We ran HSE03 on a 2D sheet of Hf5SSe8Te in #8 (2 layers thick) and found that its computed minimum direct band gap is 1.536 eV.

We ran HSE06 on a Se-for-S substitution (6-fold site) in Sr3MgY3S8 in #166 (1-in-16 replacement) and found that its average DOS within approximately ±0.4 eV of the Fermi level is 0.182 states/eV per atom.

When neutral antisite Ir on the Sc sublattice (next to 1 Cu, 4 Ir, 3 Mg and 6 Sc) in MgSc4Ir2Cu in #166 (32-atom cell, μi = μi(pure element)) is calculated with r2SCAN+SOC (remark: doubtful: it includes the strain energy of another functional's geometry), the energy of formation is 0.62 eV.

We ran HSE06 on neutral antisite Ru on the Ni sublattice in RuIr6Ni in #123 (periodic cell with 32 atoms) and found that its average DOS within approximately ±0.4 eV of the Fermi level is 0.733 states/eV per atom.

We ran HSE06 on a Sn-for-Ge substitution (site 1 of 2) in ScGeSbTe4 in #8 (12.5% Sn doping) and found that its a-axis length is 13.78 Å, its unit cell dimension b is 5.980 Å, its unit cell dimension c is 12.08 Å, its average nearest-neighbor distance at the 6-coordinate dopant site is 3.136 Å and its atomic volume change ΔΩ/Ω0 is 0.861 %.

When the Hg2Zn2S3Te (11-20) surface in #156 (slab thickness = 8.1 Å) is calculated with HSE06, the computed minimum direct band gap is 1.823 eV.

We ran HSE12 on a neutral In-site vacancy (9-fold site) in Ca3In4Ge2 in #157 (periodic cell with 27 atoms) and found that its average DOS within approximately ±0.4 eV of the Fermi level is 0.274 states/eV per atom.

When Fe6Mn2Co in R-3 is calculated with PBEsol, the formation enthalpy is 0.05 eV per atom.

We ran r²SCAN on the RhNi2Te6 (11-20) surface in #162 (slab thickness = 13.4 Å) and found that its computed band gap Eg is 0.00 eV.

We ran HSE06 on a thin (11-20)-oriented layer of PdAuCuSn2 (roughly 9 angstroms thick, using the ordered phase's crystallographic axes, outermost tin atoms replaced by antimony) (remark: doubtful) and found that its work function is 4.61 eV.

When a neutral Ag-site vacancy in TiAgAl2 in #119 (36-atom cell, μi = μi(pure element)) is calculated with r²SCAN, the energy of formation is 1.53 eV.

We ran GW (G0W0 from PBEsol) on Cd2HgMgTe4 in #1 and found that its computed band gap Eg is 1.13 eV.

When a Te-for-Br substitution in LiBr (lithium bromide) in #136 (1-in-16 replacement) is calculated with LAK (remark: doubtful: it includes the strain energy of another functional's geometry), the substitutional energy is 3.22 eV.

When the Na4AgI5 (11-20) surface in #166 (slab thickness = 4.5 Å) is calculated with HSE06, the E_vac − E_CBM is 2.28 eV.

We ran r²SCAN on a thin (10-10)-oriented layer of Mg6La2Ge3 (roughly 7 angstroms thick, using the ordered phase's crystallographic axes, outermost germanium atoms replaced by lead) and found that its average DOS within approximately ±0.2 eV of the Fermi level is 0.533 states/eV per atom.

When the Hf3Si (110) surface in #82 (slab thickness = 7.6 Å) is calculated with MS-PBEl, the average DOS within approximately ±0.2 eV of the Fermi level is 0.999 states/eV per atom.

We ran TM on Mn2Ni5Si in Pbam and found that its average DOS within approximately ±0.4 eV of the Fermi level is 0.522 states/eV per atom, its degree of spin polarisation around EF is -12.34 % and its largest atomic spin magnetic moment is 3.394 μB.

When the ZrPt7Si2 (100) surface in #139 (slab thickness = 4.0 Å) is calculated with r2SCAN+rVV10, the average DOS within approximately ±0.2 eV of the Fermi level is 0.612 states/eV per atom.

When TaNb2Co9 in #166 is calculated with MACE-MPA-0 (machine-learned potential) (remark: without LO-TO splitting), the top zone-centre optical mode is 263 cm^-1.

When Sn substituting for Pb (next to 3 S and 3 Se) in Pb5S2Se2Te in Cm (1 in 15) is calculated with optPBE-vdW (remark: doubtful: it includes the strain energy of another functional's geometry), the substitutional energy is 0.33 eV.

When a thin (0001)-oriented layer of CrCo3 (ca. 8 Å thick, outermost cobalt exchanged for iron) is calculated with PBEsol+DMFT, the largest paramagnetic-state d-shell local moment at long times is 1.137 μB, the largest instantaneous d-shell moment m_inst is 2.386 μB and the quasiparticle mass enhancement is 2.135.

We ran PBEsol on a neutral Ta-site vacancy (site 2 of 2) in HfTa2Nb3C6 in #156 (periodic cell with 48 atoms) and found that its average DOS within approximately ±0.4 eV of the Fermi level is 0.305 states/eV per atom.

We ran PET-OMAD-S (machine-learned potential) on the InGaNAs (110) surface in #26 (slab thickness = 13.2 Å) and found that its surface energy σ is 0.65 J m-2.

We ran r2SCAN+rVV10 on a Ni-for-Cr substitution in CrPd2Au in #123 (1-in-8 replacement) and found that its total spin magnetic moment of the cell is 27.02 μB and its largest atomic spin magnetic moment is 3.663 μB.

When Si substituting for Bi in SrBi2Al2O7 in R32 (1 in 8) is calculated with optB88-vdW, the total spin magnetic moment of the cell is 1 μB and the largest atomic spin magnetic moment is 0.612 μB.

We ran BEEF-vdW on Mg2GaAl3O8 in #160 (remark: doubtful: it includes the strain energy of another functional's geometry) and found that its formation enthalpy is -2.82 eV per atom.

We ran PBEsol on Fe3IrSi4 in #146 and found that its average DOS within approximately ±0.4 eV of the Fermi level is 0.727 states/eV per atom, its degree of spin polarisation around EF is 5.35 % and its largest atomic spin magnetic moment is 0.408 μB.

When a neutral Ta vacancy in TaPt2 in Immm (27-atom cell) is calculated with HSE06, the average DOS within approximately ±0.4 eV of the Fermi level is 0.418 states/eV per atom.

When a neutral Ru-on-Ba antisite (9-fold site) in Ba3LaRu2O9 in P63/mmc (30-atom cell, from the pure elements) is calculated with r2SCAN+D3(BJ) (remark: doubtful: it includes the strain energy of another functional's geometry), the energy of formation is 8.60 eV.

When the ordered Ga0.8Al0.2Sb (100) surface in #82 (slab thickness = 4.8 Å) is calculated with HISS (remark: doubtful: it includes the strain energy of another functional's geometry), the surface energy σ is 0.96 J m-2.

When a neutral Pd-site vacancy (site 1 of 3) in Pd5Al6 in #12 (periodic cell with 33 atoms) is calculated with vdW-DF-C09, the average DOS within approximately ±0.4 eV of the Fermi level is 0.300 states/eV per atom.

When the Sr2AgZn (010) surface in #38 (slab thickness = 9.1 Å) is calculated with r²SCAN, the computed band gap Eg is 0.00 eV.